isolated slab with 8 metal-atom layers built from bulk P21/c ZrO2 in the (001) orientation, in-plane lattice relaxed, with areas as cut, bare; PBEsol on r2SCAN+rVV10 geometries (remark: not checked against measurements); E_surf (mean of both faces) 1.40 J m⁻²; total energy relative to the bulk m-phase (P21/c) 294.1 meV per cation; abs(E_vac(top face) − E_vac(bottom face)) 0.00 eV